{"compound": "Cd₃F₂Br₂Cl₂", "space_group": "Fmmm, no. 69", "method": "SevenNet-0 (machine-learned potential)", "remark": "doubtful: the cell and its end members may not have kept one structure", "energy of mixing from Cd3F2Br4 and Cd3F2Cl4 in the I4/mmm structure [meV/atom]": -1.071}